DFT results

| Compound | Space group | Case | Functional | ΔH_sol(Zn on Hf site) [eV] | Hf-site substitutional solution enthalpy of Zn at solute saturation [eV] | Change in supercell volume on replacing one hafnium atom with zinc [Å^3] |
|---|---|---|---|---|---|---|
| ScHf₅N₅ | C2/m | isolated Zn solute atom | LDA | 2.94 | 3.49 | -2.6 |